DFT results

At the HSE06 level, cubic In3BN4 in P-43m shows a lowest optical phonon frequency at Γ (imaginary shown as negative) of 128.2 cm^-1.
At the HISS+SOC level, tetragonal CsZnTlF4 in I4mm (uniaxial strain ∥ [001]: +3%) shows a calculated electronic band gap of 5.70 eV.
At the HISS+SOC level, orthorhombic Ga4PAsSb2 in Pmm2 shows an atomic volume of 24.6 Å3/atom.
At the r2SCAN level, rhombohedral InGa5B2Sb8 in R3m (uniaxial strain ∥ [11-20]: -1%) shows an avg. transverse strain εT of 0.217 %.
According to PBEsol, cubic IrRh7 in Fm-3m has a heat of formation of -0.01 eV per atom.
At the PBEsol level, monoclinic BaMgB2O5 in C2 (under biaxial strain of +1% in the (100) plane) (remark: without LO-TO splitting) shows a maximum zone-center phonon frequency (no LO-TO splitting) of 1352 cm^-1.
At the r2SCAN+D3(BJ) level, CsAgSi2 in P42/mmc shows a heat of formation of 0.57 eV per atom.
At the optB88-vdW level, B5N2P2As in R3m (remark: doubtful: it includes the strain energy of another functional's geometry) shows a heat of formation of -0.21 eV per atom.
At the PET-MAD-S 1.6 (machine-learned potential) level, M-fergusonite lutetium niobate (under biaxial strain of +2% in the (001) plane) shows a total energy per atom referenced to zero strain of 6.121 meV/atom and a ⟨σ∥⟩ (tension positive) of 3.798 GPa.
At the r2SCAN+rVV10+SOC level, orthorhombic Mo2CSi in Imm2 shows an atomic volume of 11.9 Å3/atom.
At the LDA level, hexagonal Mg3AuGa3Ge2 in P-62m shows a density of states within about 0.2 eV of the Fermi energy of 0.273 states/eV per atom.
At the DD-r2SCANH level, Mg2CdHgSe4 in Pm shows a calculated direct gap Eg,dir of 2.291 eV.
At the r2SCAN level, Y2AlInO6 in P21/c shows a lowest optical phonon frequency at Γ (imaginary shown as negative) of 101.2 cm^-1, an orientationally averaged electronic relative permittivity εr,∞ of 4.021 and an isotropically averaged refractive index n(λ → ∞) of 2.005.
At the mBEEF level, cubic TiNb in Pm-3m shows a density of states within about 0.2 eV of the Fermi energy of 1.932 states/eV per atom and a Fermi-surface average of vF of 3.953 10⁵ m/s.
According to WC, α-gallium(III) oxide in R-3c (uniaxial strain ∥ [1-100]: +4.5%) has a calculated direct gap Eg,dir of 2.665 eV. Experiment gives unstrained Ga2O3 (α (corundum), R-3c) a smallest direct gap of 5.3 eV.
According to DD-RSH-CAM, 3C-silicon carbide (applied [110]–[001] shear of +0.75%) has a calculated electronic band gap of 2.42 eV. In the lab, unstrained SiC (beta, F-43m) shows a band gap of 2.4 eV.
At the rVV10 level, rhombohedral tin(IV) selenide in R3m (remark: doubtful: it relaxed to a cell whose proportions differ from the given one's by over 8%; without LO-TO splitting) shows a maximum zone-center phonon frequency (no LO-TO splitting) of 178 cm^-1.
According to r2SCAN, tetragonal NiAgIn4 in P4/mmm (remark: without LO-TO splitting) has a maximum zone-center phonon frequency (no LO-TO splitting) of 187 cm^-1.
At the LDA level, tetragonal ScSbSe in I4/mmm shows a calculated electronic band gap of 0.00 eV.
At the HSE06 level, CuZrP2 in P4/nmm (remark: doubtful: it includes the strain energy of another functional's geometry) shows a heat of formation of -0.88 eV per atom.
At the r2SCAN level, trigonal IrRh5Ni3 in P31m shows an atomic volume of 12.9 Å3/atom.
At the PBEsol level, trigonal TaNbSi2C4 in P3m1 (under biaxial strain of -1.5% in the (10-10) plane) shows a density of states within about 0.2 eV of the Fermi energy of 0.350 states/eV per atom, a total energy per atom referenced to zero strain of 7.425 meV/atom and a ⟨σ∥⟩ (tension positive) of -6.716 GPa.
At the r2SCAN level, tetragonal MnCo2Ga3 in P4/mmm shows a lowest optical phonon frequency at Γ (imaginary shown as negative) of 109.3 cm^-1.
According to r2SCAN, trigonal Ni2Ga2Sn in P-3m1 (remark: without LO-TO splitting) has a maximum zone-center phonon frequency (no LO-TO splitting) of 265 cm^-1.